Simulation summary

With r2SCAN, we obtain for FeIrGa [P6̄2m] a calculated band gap with spin-orbit coupling of 0.00 eV.